rev-vdW-DF2 with spin-orbit coupling predicts that a bilayer of α-In2Se3 (fourfold side down) on α-In2Se3 (fourfold side up) midway between AcBbA BcCaB and AcBbA CaAbC stacking (anions in capital letters, lowest plane first, gate-doped equally from both sides, carrier distribution at 300 K, atoms not allowed to move) (remark: not checked against measurements) has an electronic free energy relative to AcBbA BcCaB stacking with 3×10¹³ holes per cm² of 20.08 meV per unit cell, an electronic free energy relative to AcBbA BcCaB stacking with 1×10¹³ holes per cm² of 20.43 meV per unit cell, an electronic free energy relative to AcBbA BcCaB stacking with 0.3×10¹³ holes per cm² of 20.47 meV per unit cell, an electronic free energy relative to AcBbA BcCaB stacking with no carriers of 20.47 meV per unit cell, an electronic free energy relative to AcBbA BcCaB stacking with 0.3×10¹³ electrons per cm² of 20.49 meV per unit cell and an electronic free energy relative to AcBbA BcCaB stacking with 1×10¹³ electrons per cm² of 20.49 meV per unit cell.